Simulation summary

With r2SCAN, we obtain for Ta3O4N [P2_1/m, No. 11] a volume of 11.2 Å³/atom.
Calculations on AsF [P1, No. 1] with r2SCAN+rVV10 yield a volume of 19.1 Å³/atom.
Calculations on Pt2GaB2 [P-3m1, No. 164] with r2SCAN yield a volume of 12.7 Å³/atom.
With r2SCAN+rVV10, we obtain for Hg2Te [R3m] a volume of 32.0 Å³/atom.